Simulation summary

1. titanium substituting for aluminum at the 180-degree domain wall on (101̄0) in wurtzite AlN, IDB*-type inversion domain wall (zigzag), defect in the +1 charge state, areal defect density 1/93 Å⁻², flat-wall migration: PBEsol on r²SCAN+rVV10 geometries (remark: not checked against measurements; uncorrected for its images' field, which can attract the wall) migration barrier for the domain-wall step through the defect, easier direction 2.608 eV, barrier to the wall stepping through the defect in the less favorable direction 2.638 eV, highest overall energy barrier for domain-wall motion past the defect in the easier direction 2.939 eV, highest overall energy barrier for domain-wall motion past the defect in the harder direction 2.983 eV
2. gas-phase reaction Hf(CF3)(OMe)3 → Hf(CF3)(OMe)2 + OMe: ωB97M(2)//PBE0-D3(BJ) (remark: not checked against measurements; a species has a lower, rearranged form) ΔH_diss(298 K) of the bond 523.7 kJ/mol
3. hexagonal zirconium (Zr) [P6₃/mmc], vacancy-mediated migration of Cu, substitutional on the Zr site, paired with V_Zr: r²SCAN transition-state copper magnetic moment 0.0 μ_B, relaxation volume at the saddle point -18.3 Å³, minimum Cu-Zr distance at the transition state 2.65 Å
4. amorphous indium gallium zinc oxide with an atomic ratio of In:Ga:Zn = 1:3:2, O atom (bonded to 3 Ga; 2.75 Å from the defect) at an O vacancy holding two H (charge +2; as one H on metal and a hydroxyl; the missing O was bonded to 1 Ga and 3 Zn; nearest metals Ga at 1.7 Å, Zn at 2.1 Å, Zn at 2.2 Å, Zn at 2.7 Å and Ga at 3.0 Å): r²SCAN (remark: not checked against measurements; a learned potential made the glass; includes a lasting rearrangement of the glass; without the cell's charged background, about 0.2 eV higher per unit of positive charge; with the core hole its sign may differ) initial-state O 1s core-level shift (CLS) from the mean O binding energy in the defect-free film 0.62 eV, initial-state O 1s core-level shift (CLS) from the same atom's binding energy in the pristine structure 0.07 eV
5. pristine β-Ga₂O₃(010), reaction Ga* + 3 HCl(g) + 2 PMe3(g) → Ga vacancy holding 3 H + GaCl3(PMe3)2(g) at a top Ga atom (originally bonded to 3 O), in-plane supercell area: 1.37 nm2: ωB97M-V//r²SCAN+rVV10 (remark: not checked against measurements; the surface is metastable, as it has a lower form) net reaction energy per atom removed -6.11 eV
6. gas-phase dissociative ionization e⁻ + WO2H(OiPr) → WO2(OiPr) + H⁺ + 2 e⁻: r²SCAN-D4//ωB97X-D3(BJ) (remark: not checked against measurements) 0 K thermochemical threshold energy 17.03 eV
7. amorphous In-Ga-Zn oxide (In:Ga:Zn = 1:3:6), Zn atom (bonded to 4 O; 2.68 Å from the defect) at interstitial H (charge -1; as a hydroxyl; nearest metals Zn at 2.4 Å, Zn at 2.7 Å, In at 2.7 Å, In at 2.7 Å and In at 2.8 Å): HSE06 on r²SCAN geometries (remark: such values missed their lab check; a learned potential made the glass; metals trap two of the electrons, and in HSE06 such forms are almost never as stable as charge +1; includes a lasting rearrangement of the glass) ⁶⁷Zn quadrupole coupling constant (C_Q) 14.0 MHz
8. aminated monoclinic HfO2(001), with 3.8 bridging NH2 and 3.8 bridging OH per nm², reaction N-H* + HfCl4 → N-HfCl3* + HCl (first ligand exchange), 1.06 nm² simulation cell: r²SCAN+rVV10 (remark: other bonds change too) d(H–Cl) at the TS (bond formed) 1.35 Å, d(Hf–N) at the TS (bond formed) 2.08 Å, transition-state interatomic distance of the N–H bond broken in the reaction 1.84 Å, transition-state interatomic distance of the Hf–Cl bond broken in the reaction 2.83 Å, lower bound on the imaginary frequency of the transition state 220 cm⁻¹
9. bare anatase TiO2(101), ordered monolayer of the amine C18H39N (R-NH2 → RNH2*, R = octadecyl), 3.45 molecules per nm², 2 per cell: optB88-vdW on rev-vdW-DF2 geometries (remark: this kind of calculation missed its lab check; such changes were mostly too negative) Φ_coated − Φ_uncoated (step in E_vac at zero band bending) -2.19 eV
10. bare Cu(111) slab, reaction AlMe2(OiPr) → C5H12AlO* + H* (by C-H scission; AlMe2(OiPr) = isopropoxodimethylaluminium), 0.88 nm² periodic slab model: r²SCAN+rVV10 (remark: this method missed its lab check on barriers) activation energy from the adsorbed state 0.81 eV, apparent barrier (transition state vs. separated reactants) -0.74 eV
11. elementary step O₂* → 2O* on Ir(111) in the presence of 2.9 CH₂CHCH₂* per nm², periodic surface cell of 1.03 square nanometres: optB88-vdW//rev-vdW-DF2 (remark: not checked against measurements) ΔE of reaction with adsorbates at infinite separation -2.32 eV
12. gas-phase ion-pair formation e⁻ + Mo(cod)(CO)2 → Mo(cod)(CO)⁻ + CO⁺ + e⁻, cod: 1,5-cyclooctadiene: B2GP-PLYP-D3(BJ)//ωB97X-D3(BJ) (remark: not checked against measurements; spin-contaminated) 0 K thermochemical threshold energy 15.35 eV
13. bilayer-stepped 4H-SiC(0001̄), otherwise H-saturated, reaction SiH3* + H* → SiH2* + H2(g) (elimination from an adsorbed fragment; the group's H leaves with the other site's H) at two neighbouring atoms of a step's edge (Si-SiH3 and Si-H), 2.62 nm² simulation cell: HSE06-D3(BJ)//r²SCAN+rVV10 (remark: not checked against measurements) reaction barrier 3.18 eV, energy barrier of the reverse surface reaction, from adsorbed products 1.75 eV
14. InGaZnO₄ quenched into the amorphous state at 3 K ps⁻¹, H atom (of a hydroxyl; nearest O at 1.026 and 1.47 Å; its O has Ga at 1.96 Å (which has 5 O), In at 2.40 Å (6 O), In at 2.53 Å (4 O), In at 2.57 Å (6 O)) at interstitial H (charge -1; as a hydroxyl; nearest metals In at 2.3 Å, Ga at 2.5 Å, In at 2.5 Å, Ga at 2.8 Å and Zn at 3.0 Å): r²SCAN (remark: such values missed their lab check, which had only other elements; a learned potential made the glass; metals trap two of the electrons, and in HSE06 such forms are almost never as stable as charge +1) NQCC C_Q for ²H 0.136 MHz, EFG asymmetry parameter η 0.12
15. (2×2)-O/Ru(0001) (0.25 ML, hcp hollow), C atom (bonded to H and 2 C; one of 3 alike) of intact adsorbed MgCp2, areal coverage of 0.99 per square nanometer: RPBE ΔSCF on r²SCAN+rVV10 geometries (remark: not checked against measurements; partly dissociated, with a bond stretched by over 18%) core-level C 1s binding-energy shift (relative to C bonded to H, 2 C and Mg in gaseous MgCp2, after adding the adsorbate-free surface's work function) -1.16 eV
16. gaseous GeF3Cl, name: chlorotrifluorogermane: ωB97M-V//ωB97X-D3(BJ) vertical IP 13.40 eV